Computed values

[r²SCAN] Bi2ZnTiO6 in P1, element: O: average screening-induced shift of the oxygen 1s level = 1.10 eV